Q: What does DFT-r2SCAN give for the (010) face of monoclinic lanthanum orthophosphate?
A: The ionization potential (semilocal DFT) is 7.34 eV and the electron affinity at the semilocal level is 1.97 eV.

Q: What does DFT-r2SCAN give for the (001) face of CsGaTe$_{2}$ (space group C2/c, monoclinic)?
A: The ionization potential (semilocal DFT) is 4.39 eV and the electron affinity at the semilocal level is 2.61 eV.

Q: What does r2SCAN+rVV10 give for the (0001) surface of Ag2Hg2PdF18 (space group P-3)?
A: The ionization potential (semilocal DFT) is 10.57 eV and the electron affinity at the semilocal level is 9.09 eV.

Q: What does r2SCAN+rVV10 give for the (010) surface of Ba2Ge5N8 (space group Pmn21) (against: water) (remark: about 1.1 eV more on a face of like energy)?
A: The ionization potential (semilocal DFT) is 4.04 eV and the electron affinity at the semilocal level is 1.47 eV.

Q: What does r2SCAN+rVV10 give for the (0001) face of ordered PbMg$_{0.5}$Cd$_{0.5}$TeO$_{6}$ (space group P-3, trigonal)?
A: The ionization potential (semilocal DFT) is 7.94 eV and the electron affinity at the semilocal level is 6.43 eV.

Q: What does r2SCAN+rVV10 give for the (010) face of Pb$_{3}$Zr$_{2}$TiO$_{12}$ (space group P2/c, monoclinic) (remark: about 0.9 eV less on a face of like energy)?
A: The ionization potential (semilocal DFT) is 7.65 eV and the electron affinity at the semilocal level is 6.52 eV.

Q: What does r2SCAN+rVV10 give for the (001) surface of NaSr5Ca2MnMo7O32 (space group P-4) (remark: from the mean of two faces 0.5 eV apart)?
A: The ionization potential (semilocal DFT) is 7.59 eV and the electron affinity at the semilocal level is 6.16 eV.

Q: What does r2SCAN+rVV10 give for the (100) face of Li$_{2}$Mg(CO$_{3}$)$_{2}$·2H$_{2}$O (space group P2$_{1}$/c, monoclinic)?
A: The ionization potential (semilocal DFT) is 6.05 eV and the electron affinity at the semilocal level is 0.58 eV.

Task: estimate the r2SCAN+rVV10 result for the (001) face of Ta$_{2}$WMo$_{2}$O$_{14}$ (space group C2/m, monoclinic).
Answer: ionization potential (semilocal DFT) 8.89 eV and electron affinity at the semilocal level 6.46 eV

Task: estimate the r2SCAN+U+rVV10 result for the (0001) face of Ni$_{4}$TiGeRe$_{4}$Te$_{2}$O$_{28}$ (space group P312, trigonal).
Answer: ionization potential (semilocal DFT) 9.21 eV and electron affinity at the semilocal level 6.41 eV

Q: What does r2SCAN+rVV10 give for the (010) face of NaGaTi$_{2}$O$_{6}$ (space group Cmcm, orthorhombic)?
A: The ionization potential (semilocal DFT) is 5.77 eV and the electron affinity at the semilocal level is 2.25 eV.

Q: What does DFT-r2SCAN give for the (130) face of Sr$_{2}$SbO$_{2}$(PO$_{4}$) (space group Cmc2$_{1}$, orthorhombic)?
A: The ionization potential (semilocal DFT) is 5.13 eV and the electron affinity at the semilocal level is 1.91 eV.

Task: estimate the r2SCAN+rVV10 result for the (001) face of ordered CsMg$_{0.7}$Zn$_{0.3}$As (space group C222, orthorhombic).
Answer: ionization potential (semilocal DFT) 1.36 eV and electron affinity at the semilocal level 0.19 eV

Task: estimate the r2SCAN+rVV10 result for the (0001) face of Nb$_{2}$MoO$_{6}$(SO$_{4}$)$_{2}$ (space group R-3, rhombohedral).
Answer: ionization potential (semilocal DFT) 9.77 eV and electron affinity at the semilocal level 7.95 eV

Q: What does r2SCAN+rVV10 give for the (11-20) face of SrSnF$_{6}$ (space group P-31c, trigonal) (against: CdTe) (remark: about 0.5 eV less on a face of like energy)?
A: The ionization potential (semilocal DFT) is 10.59 eV and the electron affinity at the semilocal level is 4.29 eV.

Q: What does r2SCAN+rVV10 give for the (10-10) surface of wurtzite MgTe (space group P63mc) (against: CdTe)?
A: The ionization potential (semilocal DFT) is 6.21 eV and the electron affinity at the semilocal level is 3.07 eV.

Task: estimate the r2SCAN+rVV10 result for the (001) face of CrMoO$_{6}$ (space group P-1, triclinic).
Answer: ionization potential (semilocal DFT) 8.93 eV and electron affinity at the semilocal level 6.82 eV

Q: What does r2SCAN+rVV10 give for the (010) face of Ac$_{2}$GaN$_{3}$ (space group C2/c, monoclinic) (against: GaN) (remark: about 1.3 eV more on a face of like energy)?
A: The ionization potential (semilocal DFT) is 2.28 eV and the electron affinity at the semilocal level is 0.18 eV.

Task: estimate the DFT-r2SCAN result for the (111) face of Sr(IO$_{3}$)$_{2}$ (strontium iodate) (space group Pa-3, cubic) (against: SiC) (remark: about 2.1 eV less on a face of like energy).
Answer: ionization potential (semilocal DFT) 6.79 eV and electron affinity at the semilocal level 2.37 eV

Q: What does r2SCAN+rVV10 give for the (11-20) face of Sc$_{2}$TeO$_{6}$ (scandium tellurate) (space group P321, trigonal) (remark: from the mean of two faces 0.8 eV apart)?
A: The ionization potential (semilocal DFT) is 7.17 eV and the electron affinity at the semilocal level is 3.44 eV.

Q: What does r2SCAN+rVV10 give for the (100) face of Y$_{4}$C$_{3}$ (space group I-43d, cubic)?
A: The ionization potential (semilocal DFT) is 3.28 eV and the electron affinity at the semilocal level is 2.55 eV.

Task: estimate the r2SCAN+rVV10 result for the (001) face of TiNb$_{2}$MoO$_{10}$ (space group P2$_{1}$/m, monoclinic) (remark: about 0.7 eV more on a face of like energy).
Answer: ionization potential (semilocal DFT) 7.84 eV and electron affinity at the semilocal level 5.66 eV

Q: What does r2SCAN+rVV10 give for the (010) face of α-molybdenum(VI) oxide (space group Pnma, orthorhombic)?
A: The ionization potential (semilocal DFT) is 8.87 eV and the electron affinity at the semilocal level is 6.41 eV.
As measured, MoO3 (Pnma) has an ionisation energy of 9.5 eV and an electron affinity of 6.4 eV.

Task: estimate the r2SCAN+rVV10 result for the (1-10) face of Ca$_{3}$As$_{2}$S$_{6}$ (space group P-1, triclinic) (against: CdTe).
Answer: ionization potential (semilocal DFT) 4.58 eV and electron affinity at the semilocal level 2.30 eV